Simulation summary

With LAK, we obtain for Heusler GaMnRu2 [Fm-3m] (remark: in its own antiferromagnetic order) a magnetic moment of 0.00 μB per atom.